First-principles data

r²SCAN+U gives PtCr2O6 (Pnnm) a resistivity–mean free path product along the worst axis of 528 ×10⁻¹⁶ Ω m² and a current spin polarization of 100 %. DFT (r2SCAN) predicts that ScRh4Zn3 (R-3m) has a resistivity–mean free path product along the worst axis of 11.2 ×10⁻¹⁶ Ω m². DFT (r2SCAN) gives Cr2Ni9Pd (P4/mmm) a resistivity–mean free path product along the worst axis of 20.8 ×10⁻¹⁶ Ω m² and a current spin polarization of 2 %. DFT (r2SCAN) gives Sr2Zn5Sn3 (Ibam) a resistivity–mean free path product along the worst axis of 36.7 ×10⁻¹⁶ Ω m².